First-principles data

With r2SCAN meta-GGA, we obtain for Co substituting for Pt (next to 8 Al, 1 Cu, 4 Ni and 1 Pt) in monoclinic Pt2Ni3CuAl6 in Cm, No. 8 (1-in-6 replacement) a density of states within about 0.4 eV of the Fermi level of 0.339 states/eV per atom.
Calculations on hexagonal Y3InO in P6_3/mmc, No. 194 with AM05 yield a density of states within about 0.4 eV of the Fermi level of 0.845 states/eV per atom.
Calculations on Tl substituting for In (site 1 of 2) in tetragonal Mg12AuIn3 in P4/mmm, No. 123 (1-in-6 replacement) with DFT (PBEsol) yield a density of states within about 0.4 eV of the Fermi level of 0.429 states/eV per atom.
With HSE06 hybrid DFT, we obtain for Y5SiSe5 in C2/m a density of states within about 0.4 eV of the Fermi level of 0.188 states/eV per atom.
Calculations on Tl substituting for Al in tetragonal Sc2AlSi2 in P4/mbm, No. 127 (1-in-6 replacement) with r2SCAN meta-GGA yield a density of states within about 0.4 eV of the Fermi level of 0.360 states/eV per atom.
Calculations on a neutral Si self-interstitial in monoclinic Si5C in P2/m, No. 10 (calculated in a cell of 24 atoms) with GFN1-xTB (tight binding) yield a density of states within about 0.4 eV of the Fermi level of 0.241 states/eV per atom.
With r2SCAN+SOC, we obtain for tetragonal MgPt2Al in P4/mmm, No. 123 a density of states within about 0.4 eV of the Fermi level of 0.267 states/eV per atom.
With HSEsol, we obtain for cubic IrGe2 in Fm-3m, No. 225 a density of states within about 0.4 eV of the Fermi level of 0.365 states/eV per atom.
Calculations on Ni2In2Bi in P3m1 with r2SCAN+SOC yield a density of states within about 0.4 eV of the Fermi level of 0.489 states/eV per atom.
Calculations on neutral interstitial C in monoclinic Ni3Fe in Cm, No. 8 (calculated in a cell of 32 atoms) with r2SCAN meta-GGA yield a density of states within about 0.4 eV of the Fermi level of 0.848 states/eV per atom, a spin polarisation near the Fermi level of -62.88 %, a net spin moment of the cell of 38.75 μB and a largest spin moment on one atom of 3.082 μB.
With r2SCAN meta-GGA, we obtain for the neutral Mo vacancy (site 3 of 3) in tetragonal NbMo11Al4 in I-42m, No. 121 (calculated in a cell of 32 atoms) a density of states within about 0.4 eV of the Fermi level of 0.517 states/eV per atom.
With v2-sregTM, we obtain for orthorhombic RhCo3Ni2Al6 in Fmmm, No. 69 a density of states within about 0.4 eV of the Fermi level of 0.359 states/eV per atom, a spin polarisation near the Fermi level of 9.88 % and a largest spin moment on one atom of 0.931 μB.